Computed values

Compound	Space group	System	Theory	Remark	Result
orthorhombic Y$_4$Co$_2$NiGa	Pmm2	-	PBEsol	-	density of states within about 0.4 eV of the Fermi level 0.918 states/eV per atom; energy of mixing from Y4Co3Ga and Y4Ni3Ga in the Pmm2 structure 2.263 meV/atom
tetragonal Co$_2$ZnGe	P4/mmm	-	PBEsol	-	elastic constant C13 162.7 GPa; elastic constant C33 238.3 GPa; elastic constant C44 108.0 GPa; Poisson's ratio (Hill average) 0.346
monoclinic Ca$_4$PAsBr$_2$	P2/m	-	DD-RSH-CAM	doubtful: the k-points may have missed a band edge, or a crossing of bands	calculated widest gap near the Fermi level 2.498 eV; calculated gap between filled and empty levels 2.498 eV
rhombohedral Sc$_4$Pd$_2$AuAg	R-3m	neutral $\mathrm{Pd_{Au}}$ defect, 32-atom supercell, referenced to the pure elements	SevenNet-0 (machine-learned potential)	-	formation energy -0.16 eV
CrRu	Pm-3m	-	SevenNet-l3i5 (machine-learned potential)	-	volume 13.2 Å³ per atom
CsBF4	Pnma	(001) surface, 11.5 Å film	HSE06	-	surface energy 0.09 J/m²
monoclinic ordered Cs$_{0.4}$Li$_{0.6}$I	C2/m	(010) facet, 4.7 Å thick film	HSE03+SOC	-	calculated band gap 4.59 eV
tetragonal MgIrGe	P4/nmm	(100) facet, 8.2 Å thick film	BLYP	doubtful: it includes the strain energy of another functional's geometry	surface energy 0.80 J/m²
orthorhombic NbPd$_2$	Immm	-	PBEsol	-	density of states within about 0.4 eV of the Fermi level 0.624 states/eV per atom
Mg2Cd3SeSTe3	C2221	-	HSE06	-	energy of mixing from Mg2Cd3Se2Te3 and Mg2Cd3S2Te3 in the I-4m2 structure 0.404 meV/atom
tetragonal ordered Mg$_{0.5}$Zn$_{0.5}$La	P4/mmm	(110) facet, 10.7 Å thick film	mBEEF	doubtful: it includes the strain energy of another functional's geometry	surface energy 0.76 J/m²
trigonal ScHfN	P3m1	(11-20) facet, 6.4 Å thick film	PBEsol	-	work function 3.20 eV
orthorhombic Ba$_2$Pd$_4$ZnIn$_3$	C222	-	HSE06	-	density of states within about 0.4 eV of the Fermi level 0.436 states/eV per atom
monoclinic La$_6$CN$_2$O$_3$	C2/m	neutral $\mathrm{La_{i}}$ defect, 36 atoms/cell	WC	-	density of states within about 0.4 eV of the Fermi level 0.327 states/eV per atom
RuNbO4	I41md	(110) surface, 7.2 Å film	HSE06	doubtful	electron affinity 6.10 eV
cubic dimagnesium carbide (Mg$_2$C)	Fm-3m	$\mathrm{Co_{Mg}}$ defect, 1 of 32 replaced	AM05	-	net spin moment of the cell 3 μB; largest spin moment on one atom 1.912 μB